DFT results

In3Ga2ScN6 in Pmm2 by HSE06 -> energy of mixing ΔE_mix (reference states: Ga5ScN6 and In5ScN6, both in space group Pmm2) 24.48 meV/atom